DFT results

Q: What does r2SCAN+rVV10 give for H2O adsorbed on a full inhibitor layer of methoxytrimethylsilane (bound by SiMe3(OMe) + H* → SiC3H9* + CH4O; 2.5 per nm²) on amorphous HfO2 with 6.7 OH/nm² (simulation cell cross-section 1.19 nm²) (remark: one patch of a glass that a learned potential made)?
A: The change in surface dipole moment per simulation cell upon adsorption (positive when its positive end faces outward) is -0.01 e Å, the ZPE correction to the adsorption energy is 0.11 eV and the harmonic-limit adsorption entropy at 250 °C, 1 bar is -153 J/(mol K).

Q: What does optB88-vdW//rev-vdW-DF2 give for the reaction WBr5(g) + 2 SiH3N(CH3)2(g) → WSi2(s) + 2 HN(CH3)2(g) + 5/2 Br2(g) + 2 H2(g) (remark: this method missed its lab check, putting depositions too far uphill)?
A: The E_elec(products) − E_elec(reactants) is 3.03 eV, the reaction Gibbs energy at 200 °C with all gaseous species at partial pressures of 1 bar is 1.21 eV, the reaction Gibbs energy at 300 °C with all gaseous species at partial pressures of 1 bar is 0.84 eV and the reaction Gibbs energy at 400 °C with all gaseous species at partial pressures of 1 bar is 0.47 eV.